DFT results

Q: What does HSE06 give for IrBO3 [#182]?
A: The net magnetic moment μ is 0.00 Bohr magnetons per atom.